Computed values

H_i close to the Ge(001)–HfO2 boundary, 0.1 Å into the Ge from interface 2, the lower (001) face of Ge against HfO2, bonded to 1 O at charge +1, bonded to 1 O at charge -1 by r2SCAN (remark: one site in one model; a metastable level in HSE06; includes a wider rearrangement of the stack; the H stays a proton, with its electrons on the stack's own atoms; the same calculation in HSE06 missed its lab check) => Fermi energy relative to the Ge VBM at which charge states 0 and -1 are equally stable 0.19 eV